DFT results

| crystal | symmetry | system | method | total spin magnetic moment of the cell [μ_B] |
|---|---|---|---|---|
| Cs<sub>4</sub>AuBr<sub>3</sub> | Cmmm, #65 | selenium-for-bromine substitution (SeBr) (site 1 of 2), 1 of 12 replaced | DFT (r2SCAN) | 1 |